Compound & Space group & System & Functional & Remark & E$_{form}$ [eV] \\
\hline
Sb4Se3Te3 & P-1 & neutral Sb vacancy (site 1 of 2), 30-atom cell, from the pure elements & PET-OMAD-S (machine-learned potential) & doubtful: it includes the strain energy of another functional's geometry & 1.24 \\